Computed values

RbNaSe [F-43m]
functional: r2SCAN
low-frequency dielectric constant: 7.7

Mg2SiO4 [Fd-3m]
functional: PBEsol
low-frequency dielectric constant: 7.8
measured: Mg2SiO4 (forsterite, Pnma): static permittivity 6.3 (at 1 MHz)

MgZn2O3 [Imm2], +3% biaxial strain in the (001) plane, other dimensions held
functional: PBE
low-frequency dielectric constant: 9.7

Sc2InAlN4 [R-3m], +2% uniaxial strain along [0001]
functional: PBEsol
low-frequency dielectric constant: 39.2

Al2ScN3 [P3m1], +3% uniaxial strain along [1-100]
functional: PBEsol
low-frequency dielectric constant: 11.1

CdZn4S3Se2 [R3m]
functional: PBEsol
remark: doubtful
low-frequency dielectric constant: 9.7

MgS [P63mc]
functional: r²SCAN+D3(BJ)
low-frequency dielectric constant: 6.2
measured: MgS (rock salt, Fm-3m): static permittivity 11

CdInAlO4 [R3m], +1.5% biaxial strain in the (0001) plane
functional: PBEsol
remark: doubtful
low-frequency dielectric constant: 10.9

ordered Mg0.5Zn0.5O [Pmn2_1], +1.6% biaxial strain in the (001) plane, other dimensions held
functional: PBE
low-frequency dielectric constant: 8.3

ordered Mg0.5Cd0.5S [R-3m], -1.5% biaxial strain in the (0001) plane
functional: PBE
low-frequency dielectric constant: 22.7

ordered In0.5Al1.5O3 [R3]
functional: PBEsol
low-frequency dielectric constant: 11.7

SrSnMoO6 [P312]
functional: PBEsol
low-frequency dielectric constant: 20.8